Calculated properties

crystal; space group; functional; result
La3CuIn3Ge2; P-62m; DFT-r2SCAN; "colour CIELAB (L*) 80; colour CIELAB (a*) 1; colour CIELAB (b*) 2; colour CIELAB (C*) 2"
TaZn₆Zr; P4/mmm, no. 123; DFT-r2SCAN; mean interband ε2 from 800 to 2500 nm 23